Task: estimate the r²SCAN result for Na₂CaTeS₄ [Imma].
Answer: electron DOS effective mass 0.64 m₀, conduction band effective density of states N_c at 300 K 1.3e+19 per cm³, energy separation between the two lowest conduction bands 1.05 eV, effective mass of a hole (m*_h) 0.76 m₀, effective hole mass for density of states calculations 0.89 m₀ and effective density of states in the valence band at 300 K 2.1e+19 per cm³

Q: What does r²SCAN give for Cs₃(AsF₆)F [P4/mbm]?
A: The electron DOS effective mass is 13 m₀, the conduction band effective density of states N_c at 300 K is 1.1e+21 per cm³, the gap to the next-higher conduction band in the same spin channel is 4.03 eV, the effective mass of a hole (m*_h) is 34 m₀, the effective hole mass for density of states calculations is 18 m₀ and the effective density of states in the valence band at 300 K is 1.9e+21 per cm³.